Simulation summary

Ni in Fm-3m, (110) surface, 13.5 Å film by MEAM (force field) → surface energy 2.2 J/m2 [observed: Ni (Fm-3m): mean surface energy 2.28 J/m²]
Al2 C1 S1 in R3m by r²SCAN → formation energy -0.6 eV/atom
Ag in Fm-3m by PBE → lattice constant a 4.144 Å, density 10.07 g/cm³, mean distance to the nearest neighbour 2.930 Å, shortest distance between two atoms 2.930 Å [observed: a = 4.08 Å, density 10.49 g/cm³ (>99% pure)]
AgCuIn4 intermetallic in I422 by PBEsol → formation energy 0.0 eV/atom